| crystal | symmetry | system | functional | remark | result |
|---|---|---|---|---|---|
| LiMg2RuH7 | No. 194 | Ru interstitial (Ru_i) | r2SCAN with HSE06 band edges | - | unpaired electron number in the q = +4 state 0.00; unpaired electron number in the q = +2 state 0.00; unpaired electron number in the q = +1 state 1; unpaired electron number in the q = 0 state 2; unpaired electron number in the q = -2 state 0.00; unpaired electron number in the q = -3 state 1 |
| cubic zirconium oxysulfide | - | O interstitial (O_i) | r2SCAN with HSE06 band edges | - | unpaired electron number in the q = +2 state 0.00; unpaired electron number in the q = +1 state 1; unpaired electron number in the q = 0 state 0.00; unpaired electron number in the q = -2 state 0.00 |
| cubic spinel zinc indate | - | Mn incorporated on the Zn sublattice (Mn_Zn) | r2SCAN with HSE06 band edges | further charges may be stable; Its formation energy is below zero at every Fermi level, so either the crystal takes up this defect in bulk, or a competing phase that would limit it isn't listed | unpaired electron number in the q = +3 state 2; unpaired electron number in the q = +2 state 3; unpaired electron number in the q = +1 state 4; unpaired electron number in the q = 0 state 5 |
| Rb3GePSe7 | No. 2 | I incorporated on the Se sublattice (I_Se), site 2i at 0.47 0.48 0.7 | r2SCAN+rVV10 with HSE06 band edges | - | unpaired electron number in the q = +1 state 0.00; unpaired electron number in the q = 0 state 1; unpaired electron number in the q = -1 state 0.00 |
| Ca7NbSi4O17F | Pc | Ca vacancy, site 2a at 0 0.12 0 | r2SCAN with HSE06 band edges | - | unpaired electron number in the q = +1 state 1; unpaired electron number in the q = 0 state 0.00; unpaired electron number in the q = -1 state 1; unpaired electron number in the q = -2 state 0.00 |
| ferroelectric orthorhombic zirconia | - | Cu incorporated on the Zr sublattice (Cu_Zr) | r2SCAN with HSE06 band edges | further charges may be stable | unpaired electron number in the q = +3 state 0.00; unpaired electron number in the q = +1 state 2; unpaired electron number in the q = -1 state 2; unpaired electron number in the q = -2 state 1; unpaired electron number in the q = -3 state 0.00 |
| ordered ZnTe0.25Se0.75 | No. 160 | Se antisite on the Zn site (Se_Zn), site 3a at 0 0 0.49 | r2SCAN+rVV10 with HSE06 band edges | further charges may be stable | unpaired electron number in the q = 0 state 0.00; unpaired electron number in the q = -1 state 1; unpaired electron number in the q = -2 state 0.00 |
| sellaite (magnesium fluoride) | - | Sc incorporated on the Mg sublattice (Sc_Mg) | r2SCAN with HSE06 band edges | - | unpaired electron number in the q = +1 state 0.00; unpaired electron number in the q = 0 state 1 |
| AgGaTeSe | Cc | Te vacancy | r2SCAN+rVV10 with HSE06 band edges | - | unpaired electron number in the q = +2 state 0.00; unpaired electron number in the q = 0 state 0.00; unpaired electron number in the q = -1 state 1; unpaired electron number in the q = -2 state 0.00 |
| CuGePS | R3m | V on Cu's site | r2SCAN with HSE06 band edges | further charges may be stable | unpaired electron number in the q = +2 state 2; unpaired electron number in the q = +1 state 3 |
| ordered AgGa0.5Al0.5Se2 | No. 82 | Se-site vacancy (V_Se) | r2SCAN+rVV10 with HSE06 band edges | - | unpaired electron number in the q = +2 state 0.00; unpaired electron number in the q = 0 state 0.00; unpaired electron number in the q = -1 state 1 |
| TbBi2O4Br | No. 123 | Sn incorporated on the Bi sublattice (Sn_Bi) | r2SCAN with HSE06 band edges | - | unpaired electron number in the q = +1 state 0.00; unpaired electron number in the q = 0 state 1; unpaired electron number in the q = -1 state 0.00 |
| SrO2 | C2/c | S on O's site | r2SCAN with HSE06 band edges | further charges may be stable | unpaired electron number in the q = +1 state 1; unpaired electron number in the q = 0 state 0.00 |
| ilmenite lithium niobate | - | Nb antisite on the Li site (Nb_Li) | r2SCAN with HSE06 band edges | further charges may be stable | unpaired electron number in the q = -4 state 0.00 |
| ZnAu2F8 | No. 14 | O incorporated on the F sublattice (O_F), site 4e at 0.07 0.1 0.19 | r2SCAN with HSE06 band edges | further charges may be stable | unpaired electron number in the q = 0 state 1; unpaired electron number in the q = -1 state 0.00 |
| CsNa8B21O36 | I-4 | Ba on Cs's site | r2SCAN with HSE06 band edges | - | unpaired electron number in the q = +1 state 0.00; unpaired electron number in the q = 0 state 1; unpaired electron number in the q = -1 state 0.00 |